{"formula": "YbAG (Yb3Al5O12)", "xc": "r2SCAN shifted to the HSE06 gap", "direct optical absorption onset E_onset at 10 μm⁻¹ [eV]": 5.83, "α at 589 nm (direct transitions only) [per μm]": 0.00, "ideal solar cell efficiency for a 0.5 μm thick absorber with direct absorption only [%]": 0.0}
{"formula": "Tl3RhO6", "sg": "R-3", "xc": "r2SCAN", "density of states at the Fermi level [per eV per atom]": 0.082}
{"formula": "MgZr3N (magnesium zirconium nitride)", "sg": "Pmmm, orthorhombic", "xc": "r2SCAN", "real part of the dielectric function at 633 nm": -2.5, "ε″(633 nm)": 23}
{"formula": "Pt7Ge2B2", "sg": "Cmmm, orthorhombic", "xc": "r2SCAN", "closest Pt–B contact distance [Å]": 2.19, "closest Pt–Ge contact distance [Å]": 2.51}
{"formula": "Mg2RhBi", "sg": "P4/mmm", "xc": "r2SCAN", "principal component of the electric field gradient at the bismuth site [×10²¹ V/m²]": -19.7, "Bi quadrupolar asymmetry parameter η_Q": 0.00, "magnitude of the Bi quadrupole coupling constant [MHz]": 201, "frequency of the uppermost Bi NQR line [MHz]": 33.4}
{"formula": "Zr2Ru5B4", "sg": "Pbam", "xc": "r2SCAN", "mean atoms-in-molecules (AIM) basin volume for Zr [Å3]": 12.0, "mean atoms-in-molecules (AIM) basin volume for Ru [Å3]": 15.0, "mean atoms-in-molecules (AIM) basin volume for B [Å3]": 8.0}
{"formula": "ordered Cs0.5Rb0.5C", "sg": "Pnma, orthorhombic", "xc": "r2SCAN", "B/G ratio": 2.67, "longitudinal sound velocity [km/s]": 2.79, "transverse speed of sound [km/s]": 1.40, "mean sound velocity v_m [km/s]": 1.57, "Debye temperature [K]": 151, "lower limit of lattice thermal conductivity [W/mK]": 0.33}
{"formula": "YbAcS3 (ytterbium actinium sulfide)", "sg": "Cmcm, orthorhombic", "xc": "HSE06", "calculated minimum vertical gap between the valence and conduction bands [eV]": 1.84}
{"formula": "La-Pt-In compound La3Pt8In", "sg": "R3m, rhombohedral", "xc": "r2SCAN", "mean atoms-in-molecules (AIM) basin volume for La [Å3]": 19.4, "mean atoms-in-molecules (AIM) basin volume for Pt [Å3]": 19.7, "mean atoms-in-molecules (AIM) basin volume for In [Å3]": 18.9}
{"formula": "Sr-Ag-Sn compound Sr2Ag2Sn", "sg": "C2/c, monoclinic", "xc": "r2SCAN", "principal component of the electric field gradient at the tin site [×10²¹ V/m²]": 3.68, "Sn quadrupolar asymmetry parameter η_Q": 0.33}
{"formula": "ordered Rb0.5Li0.5NO3", "sg": "C2/c, monoclinic", "xc": "r2SCAN", "n-type DOS effective mass [mₑ]": 5.5, "electron effective density of states (Nc) at room temperature [cm⁻³]": 3.2e+20, "energy separation between the two lowest conduction bands [eV]": 0.19, "m_h* [mₑ]": 34, "density-of-states mass m_d* for holes [mₑ]": 23, "effective density of states in the valence band at room temperature [cm⁻³]": 2.7e+21}
{"formula": "Ca-La-Mg compound CaLa3Mg4", "sg": "Pmmm, orthorhombic", "xc": "r2SCAN", "principal component of the electric field gradient at the calcium site [×10²¹ V/m²]": 1.06, "Ca quadrupolar asymmetry parameter η_Q": 0.09, "magnitude of the Ca quadrupole coupling constant [MHz]": 1.04, "frequency of the uppermost Ca NQR line [MHz]": 0.223}
{"formula": "RbCdCl2F", "sg": "P4/mmm, tetragonal", "xc": "r2SCAN + SOC", "SOC-induced valence-band spin splitting [meV]": 0.00, "spin-splitting coefficient α_VB [eV Å]": 0.00, "conduction band spin-splitting energy [meV]": 0.00, "CB spin-splitting coefficient α [eV Å]": 0.00}
{"formula": "Sc-Zr-Zn compound ScZrZn3", "sg": "Cmcm, orthorhombic", "xc": "r2SCAN", "density of states at the Fermi level [per eV per atom]": 0.74}
{"formula": "Ca2Pd3P3", "sg": "Immm", "xc": "r2SCAN", "rigidity modulus [GPa]": 48.3, "Young modulus [GPa]": 126, "ν": 0.31, "ρ_calc [g/cm³]": 5.74, "bulk modulus B [GPa]": 106, "universal anisotropy index A^U": 0.17}
{"formula": "ZnAs2", "sg": "I4122", "xc": "r2SCAN shifted to the HSE06 gap", "long-wavelength refractive index": 3.70, "electronic dielectric constant": 13.7, "real refractive index (589 nm)": 4.68, "double refraction at long wavelengths": 0.011, "589 nm birefringence": 0.002, "direct optical absorption onset E_onset at 1 μm⁻¹ [eV]": 1.61}
{"formula": "CaAg3Ge2 (calcium silver germanide)", "sg": "Immm, orthorhombic", "xc": "r2SCAN", "CIELAB lightness": 72, "color coordinate a*": 1, "CIELAB b* (+ yellow, − blue)": -4, "C* value in CIELAB color space": 4}
{"formula": "Ag2NiI4", "sg": "Fmm2", "xc": "r2SCAN+U+rVV10 shifted to the HSE06 gap", "calculated onset–gap separation (E_onset − E_gap) [eV]": 0.19, "direct optical absorption onset E_onset at 10 μm⁻¹ [eV]": 2.32, "α at 589 nm (direct transitions only) [per μm]": 0.83, "ideal solar cell efficiency for a 0.5 μm thick absorber with direct absorption only [%]": 18.4}
{"formula": "La2ZnVO6", "sg": "P21/c", "xc": "r2SCAN+U", "energy above the hull (EAH) [meV per atom]": 1, "ρ_calc [g/cm³]": 6.69}
{"formula": "BaCuSb (barium copper antimonide)", "sg": "P-6m2, hexagonal", "xc": "r2SCAN+rVV10", "real part of the dielectric function at 633 nm": 3.7, "ε″(633 nm)": 29}
{"formula": "V2FeGe (vanadium iron germanide)", "sg": "Ama2, orthorhombic", "xc": "r2SCAN", "bare plasma frequency ω_pl [eV]": 1.87, "Fermi-surface rms average of v_F [×10⁵ m/s]": 1.74, "ρλ [×10⁻¹⁶ Ω m²]": 27.0, "ω_p,min [eV]": 1.49, "largest principal plasma frequency [eV]": 2.15, "ρλ product along the best axis [×10⁻¹⁶ Ω m²]": 21.7}
{"formula": "V-Cr-Fe-Al compound VCrFeAl", "sg": "F-43m, cubic", "xc": "r2SCAN", "density of states at the Fermi level [per eV per atom]": 0.75}
{"formula": "Rb2Zn(SeO3)2", "sg": "R-3m, rhombohedral", "xc": "r2SCAN", "mean atoms-in-molecules (AIM) basin volume for Rb [Å3]": 23.2, "mean atoms-in-molecules (AIM) basin volume for Zn [Å3]": 9.3, "mean atoms-in-molecules (AIM) basin volume for Se [Å3]": 13.9, "mean atoms-in-molecules (AIM) basin volume for O [Å3]": 15.2}
{"formula": "Ca2Pt3GeSi4", "sg": "P-4m2, tetragonal", "xc": "r2SCAN", "magnitude of the Ge quadrupole coupling constant [MHz]": 66.4, "frequency of the uppermost Ge NQR line [MHz]": 11.1}
{"formula": "Ca2InAlSe5", "sg": "Cmc21", "xc": "r2SCAN+rVV10", "energy above the hull (EAH) [meV per atom]": 36, "cohesive energy E_c [eV per atom]": 4.18, "ρ_calc [g/cm³]": 4.68}
{"formula": "HfNb2Mo8", "sg": "C2/m", "xc": "r2SCAN", "mean atoms-in-molecules (AIM) basin volume for Hf [Å3]": 13.7, "mean atoms-in-molecules (AIM) basin volume for Nb [Å3]": 15.0, "mean atoms-in-molecules (AIM) basin volume for Mo [Å3]": 17.1}
{"formula": "W5Sb4", "sg": "I4/m", "xc": "r2SCAN", "average net Bader charge per W atom [e]": 0.25, "average net Bader charge per Sb atom [e]": -0.31}
{"formula": "CsYBe2Br8", "sg": "R-3", "xc": "r2SCAN", "band gap E_g neglecting spin-orbit coupling (r2SCAN) [eV]": 3.64}
{"formula": "Sc-Ti-Zn compound ScTi2Zn3", "sg": "P4/mmm, tetragonal", "xc": "r2SCAN", "Sc 3d orbital occupancy per atom": 2.2, "mean energy of the filled scandium 3d states measured from the Fermi level [eV]": -1.63, "Ti 3d orbital occupancy per atom": 3.2, "mean energy of the filled titanium 3d states measured from the Fermi level [eV]": -1.48, "Zn 3d orbital occupancy per atom": 9.9, "mean energy of the filled zinc 3d states measured from the Fermi level [eV]": -7.32}
{"formula": "Ag6TeF12", "sg": "R-3, rhombohedral", "xc": "HSE06", "calculated energy band gap [eV]": 0.00}
{"formula": "RuVCl6 (ruthenium vanadium chloride)", "sg": "P31m, trigonal", "xc": "r2SCAN+U+rVV10", "magnetic polarization J [T]": 0.063}
{"formula": "PrPm2In3Te6", "sg": "C2/m", "xc": "r2SCAN+rVV10", "remark": "4f levels left out", "calculated fundamental gap including spin–orbit effects [eV]": 0.00}